Simulation summary

ωB97M-V/SMD//B3LYP-D4 with no outer waters predicts that Zn(N<sub>2</sub>H<sub>4</sub>)(H<sub>2</sub>O)<sub>5</sub>²⁺ (aq) (octahedral, singlet, ligand bound by 1 amine N; ligand, in any protonation state: hydrazine) has a Wiberg index of the zinc–amine nitrogen bond of 0.16, a WBI_min(Zn–OH2) of 0.10 and a maximum zinc–water bond order (Wiberg) of 0.12.
rev-vdW-DF2 on r2SCAN+rVV10 geometries predicts that the reaction Si-Si + HF → Si-F + H-Si of one molecule with one Si-Si bond in amorphous SiO_x (x = 1.5) in a supercell of composition Si<sub>44</sub>O<sub>66</sub> (at one 2.37 Å bond picked for a low product, with the attacked Si bonded to 3 O and 1 Si, and the leaving Si to 2 O and 2 Si at angles of 99°, 109° and 117° to the bond) (remark: the same calculation in r2SCAN+rVV10 missed its lab check on reaction energies; the glass is a bond-switching model) has an energy of the product minus that of the free molecule plus the empty glass of -1.65 eV.
PBE0-D3(BJ)//ωB97X-D3(BJ) predicts that the gas-phase dissociative ionization e⁻ + CH2FCH=CH2 → CH2FCHCH⁺ (rearranged) + H + 2 e⁻ (parent molecule: 3-fluoropropene) has a thermodynamic threshold (T = 0 K) of 12.55 eV.
r2SCAN+rVV10//rev-vdW-DF2 predicts that the reaction CHNC(CH3)NC* → CH3C(N)NC* + CH* on Ir(111) (remark: not checked against measurements) has a reaction energy relative to isolated adsorbed species, without coadsorbate interactions of -0.02 eV.
r2SCAN-D4//ωB97X-D3(BJ) gives the gas-phase dissociative ionization e⁻ + ZnCl(OPh) → ZnCl⁺ + OPh + 2 e⁻ (remark: not checked against measurements) a thermodynamic threshold (T = 0 K) of 11.88 eV.
r2SCAN predicts that interstitial Ta in α-AlF3 in R-3c has a nearest-neighbour Ta–F distance, charge state +5 of 1.86 angstrom, a nearest-neighbour Ta–F distance, charge state +4 of 2.00 angstrom, a nearest-neighbour Ta–F distance, charge state +2 of 2.03 angstrom, a nearest-neighbour Ta–F distance, charge state +1 of 2.12 angstrom, a nearest-neighbour Ta–F distance, charge state 0 of 1.99 angstrom and a nearest-neighbour Ta–F distance, charge state -1 of 2.01 angstrom.
dielectric-dependent range-separated hybrid r2SCAN gives Se-substitutional S in freestanding ML 1T-SnSe<sub>2</sub> a favored charge state with the Fermi energy at the gap centre of 0.00 e and a single stable charge state of 0.00 e.
CCSD(T)//PBE0-D3(BJ) gives the gas-phase reaction Hf(nBu)(NMe2)3 → Hf(NMe2)3 + nBu (remark: not checked against measurements) a BDE at 298 K of 316.5 kJ/mol.
HSE06 ΔSCF on r2SCAN geometries gives an Ag<sub>i</sub> center in silicon-I (charge +1, atom: Si with 4 Si at 2.33 to 2.44 Å and 1 Ag at 2.50 Å, 2.5 Å from the defect) (remark: such values missed their lab check; one k-point can split like atoms by about 0.3 eV; the frozen core may make Si's shifts 10 to 20% too large) an E<sub>B</sub>(Si 2p) − E<sub>B</sub>(Si 2p, perfect crystal) of 0.56 eV.
r2SCAN gives a Sb<sub>Sn</sub> center in inverse spinel zinc orthostannate in P4<sub>1</sub>22 an antimony Bader net charge at a total defect charge of +1 of 3.04 e.
r2SCAN+rVV10//rev-vdW-DF2 predicts that AlH(CH<sub>3</sub>)Br* → AlH(CH<sub>3</sub>)* + Br* on the Al-terminated Al<sub>3</sub>Ti(110) surface (remark: this method puts whole depositions too far uphill) has a reaction energy relative to isolated adsorbed species, without coadsorbate interactions of 0.16 eV.
PW6B95-D3(BJ)//ωB97X-D3(BJ) gives the reactant complex of the gas-phase protolysis BCl3 + CH3CH(CH3)OH → BCl2OCH(CH3)2 + HCl (singlet) (remark: not checked against measurements) an enthalpy relative to the separated reactants at 298 K of -52.5 kJ/mol.
rev-vdW-DF2 gives the reaction CH3CH2OH* + Br* → CH3CH2O* + HBr* on Mo(110) (remark: this method missed its lab check) an E<sub>a</sub> relative to separately adsorbed reactants of 1.29 eV.
RPBE//rev-vdW-DF2 predicts that Rh(acac)(CO)2 adsorbed on Rh(111) precovered with 5.1 H per nm² (1.57 nm² cell, acac: acetylacetonate) (remark: the same calculation in rev-vdW-DF2 missed its lab check on clean surfaces) has an E<sub>ads</sub> (negative if bound) of -0.67 eV and a ΔΔE_ads vs. clean surface (positive = weaker binding) of 0.01 eV.
PBEsol on HSE06 geometries predicts that N on O's site in cubic Y2O3 in Ia-3 (charge +3, spin 1, about C1 symmetry, nucleus: Y with 5 O at 2.12 to 2.28 Å and 1 N at 2.68 Å, 2.68 Å from the atom with the most spin) (remark: this charge is never the stable one; the isotropic part lacks core polarization) has an isotropic HFCC of ⁸⁹Y of -1.69 MHz and a ⁸⁹Y uniaxial hyperfine constant (A∥ − a<sub>iso</sub>)/2 of -1.20 MHz.
HISS + transition-state theory with r2SCAN prefactors gives oxygen vacancy in amorphous In–Zn–O (In:Zn = 1:5) (simulation cell of 150 atoms, sample ID 6) (remark: a learned potential made the glass; not checked against measurements) a base-10 logarithm of the defect diffusivity in cm²/s at 100 °C in the +2 charge state of -18.9, a base-10 logarithm of the defect diffusivity in cm²/s at 200 °C in the +2 charge state of -15.1, a base-10 logarithm of the defect diffusivity in cm²/s at 300 °C in the +2 charge state of -12.6 and a base-10 logarithm of the defect diffusivity in cm²/s at 400 °C in the +2 charge state of -10.8.